Q: What does PBEsol give for Hf3Rh in Cmcm, No. 63 (remark: without LO-TO splitting)?
A: The highest zone-center phonon frequency is 161 cm⁻¹.

Q: What does SevenNet-0 (machine-learned potential) give for Mn7Co in I4/mmm, No. 139 (remark: without LO-TO splitting)?
A: The highest zone-center phonon frequency is 287 cm⁻¹.